Computed values

amorphous SiO2 with 4.1 OH per nm², etch step (*O)2Si(OH)2 + HF(g) + NH3(g) → (*O)2SiF(OH) + H2O(g) + NH3(g) (HF replacing OH, with NH3 as the proton's relay), at a site where one Si atom starts bonded to O at 1.60, O at 1.63, O at 1.64, O at 1.64 Å, 1.45 nm² cell by ωB97M-V//r2SCAN+rVV10 with a CCSD(T) cluster correction (remark: not checked against measurements; a proton is already shared or passed in the adsorbed state; one patch of a glass that a learned potential made; one site of one small amorphous model; the surface is metastable, as it has a lower form) => ΔEco-ads of the two molecules prior to reaction (negative means binding) -1.55 eV